{"compound": "Nb cluster with 3 atoms on a free-standing MoS2 single layer containing V_S at one in 16 top S sites", "system": "lowest-lying isomer found, unreacted with the support", "method": "rev-vdW-DF2", "remark": "the same calculation in r2SCAN+rVV10 missed its lab check; rests on an intact structure that is metastable against reacting with the surface; the flat form isn't level", "energy per atom relative to the bulk metal [eV]": 1.98}
{"compound": "amorphous In-Ga-Zn oxide (In:Ga:Zn = 2:1:1)", "system": "Ga atom (bonded to 5 O; 3.84 Å from the defect) at an O vacancy with one H 2.6 Å away (charge -1; as H on metal; the missing O was bonded to 1 In, 1 Ga and 2 Zn; the metals nearest to the vacant site are Ga at 1.6 Å, In at 1.7 Å, Zn at 2.2 Å, Zn at 2.3 Å and Zn at 3.6 Å)", "method": "HSE06 on r2SCAN geometries", "remark": "such values missed their lab check; a learned potential made the glass; metals trap two of the electrons, and in HSE06 such forms are almost never as stable as charge +1; the sign means little, as η is near 1", "quadrupole coupling C_Q of ⁷¹Ga [MHz]": 12.5}
{"compound": "HfZrO4", "space_group": "Pc", "system": "N on O's site next to Y on Hf's site, an ordered alloy, in its lowest form at each charge", "method": "DD-r2SCAN", "remark": "the supercell may bias an open shell's anisotropy; not checked against measurements", "slope of the formation energy with tensile biaxial strain in the (001) plane (charge +3, Fermi level at the valence band top) [meV/%]": -273, "slope of the formation energy with tensile strain under uniaxial stress along [100] (charge +3, Fermi level at the valence band top) [meV/%]": -132}
{"compound": "cubic Sc2O3", "system": "N_i center", "method": "r2SCAN", "remark": "the spin is unsure; a lower state may be missing; the guest may have taken a host atom's site", "unpaired electrons (charge -3)": 0.0}
{"compound": "MgSiO3 in non-crystalline form", "system": "one Ne atom, at one cell's bottleneck, in a ring of 2 Mg, 3 Si and 5 O atoms, centred 2.03 Å from the nearest atom of the undisturbed glass, closest contact Ne to O 2.31 Å", "method": "transition-state theory on r2SCAN+rVV10", "remark": "not checked against measurements; a learned potential made the glass; bonds of the glass change; uncertain by an order of magnitude or more; a real film may be far more permeable", "log10 of the permeability in mol/(m s Pa) (that cell's, dilute gas, 25 °C)": -36.4, "log10 of the permeability in mol/(m s Pa) (that cell's, dilute gas, 200 °C)": -28.1, "log10 of the permeability in mol/(m s Pa) (that cell's, dilute gas, 400 °C)": -23.9, "log10 of the permeability in mol/(m s Pa) (that cell's, dilute gas, 900 °C)": -19.6}
{"compound": "cleavage reaction N2H4(a) → 2 NH2(a) on the PF3-covered Mo(110) facet (3.6 PF3 per square nanometre)", "system": "supercell area of 1.12 nm²", "method": "r2SCAN+rVV10//rev-vdW-DF2", "remark": "not checked against measurements", "reaction energy (each species adsorbed separately) [eV]": -2.26}
{"compound": "Pca2_1 HfO2 (101) slab in vacuum (8 cation layers)", "system": "P ∥ c, 3 H2O(ads) per face and 1 H⁺ transferred (+ face → − face) per 36 Å² cell", "method": "r2SCAN+rVV10", "remark": "not checked against measurements; the bare film is only metastable; some molecules are loosely bound and turn easily; sensitive to the arrangement of H", "change in ionisation energy from the bare film (from the bulk band edge, mean of both faces) [eV]": -0.41}
{"compound": "amorphous TiSi2O6", "system": "reaction Si-O + H2O → Si-OH + H-O of one molecule with one Si-O bond, at one 1.61 Å bond picked as typical, with the attacked Si bonded to 4 O, and the leaving O to 1 Si and 1 Ti at an angle of 139° to the bond", "method": "PBE0-D3(BJ) on r2SCAN+rVV10 geometries", "remark": "a learned potential made the glass", "theoretical gap of the cell at Γ (before the molecule comes) [eV]": 5.76, "theoretical gap of the cell at Γ (with the molecule beside it, before it reacts) [eV]": 5.78}
{"compound": "titanium-doped Hf0.75Zr0.25O2, monoclinic P21/c polymorph, 6.25% cation-site doping", "system": "σ = 0, single SQS configuration, Hf23Zr7Ti2O64", "method": "PBEsol", "remark": "not checked against measurements", "theoretical band gap (counting any defect levels) [eV]": 2.97}
{"compound": "hydroxylated α-Al2O3(0001), with 15.3 bridging OH per nm²", "system": "Ru atom (in a molecule with no bond to the surface; bonded to 10 C) of intact adsorbed RuCp2, coverage 0.73 per nm²", "method": "r2SCAN on r2SCAN+rVV10 geometries", "Bader charge of Ru (ground state) [e]": 0.56, "Bader charge of Ru (with the core hole, counting its charge) [e]": 0.36, "adsorbate's gain of Bader electrons with the core hole (which overstates the charge transfer)": 0.06}
{"compound": "elementary step Ru(acac)2(CO)2(ads) → Ru(acac)(CO)2(ads) + acac(ads) on CO-precovered Ru(0001) (5.7 CO/nm²)", "system": "1.59 nm² cell, acac: acetylacetonate", "method": "harmonic transition-state theory on RPBE//rev-vdW-DF2", "remark": "a lower path may have been missed; DFT didn't follow the whole path; may be too fast, as any rise to the separated fragments isn't counted; the reactant is unbound in this method, so this means little", "log10 of the forward rate constant in s⁻¹ (200 °C)": 4.4, "log10 of the forward rate constant in s⁻¹ (300 °C)": 6.1, "log10 of the forward rate constant in s⁻¹ (400 °C)": 7.2}
{"compound": "YF3(010) slab", "system": "ligand transfer F* + BCl3 → Cl* + BFCl2, which hands Cl to a top Y atom (originally bonded to 8 F), 1.66 nm² supercell", "method": "RPBE//r2SCAN+rVV10", "remark": "not checked against measurements", "energy of the most strongly bound state found (relative to the separated reactants) [eV]": -0.09, "reaction energy (from the most strongly bound state found to the separated products) [eV]": -0.15}